Simulation summary

alpha-MnTe (P6$_{3}$/mmc) / r2SCAN+rVV10 / one-dimensional r.m.s. amplitude of vibration of manganese atoms at 298 K: 0.124 angstrom / one-dimensional r.m.s. amplitude of vibration of tellurium atoms at 298 K: 0.100 angstrom
Sc$_{7}$BCl$_{12}$ (R3) / r2SCAN meta-GGA / magnetic moment: 0.00 μB per atom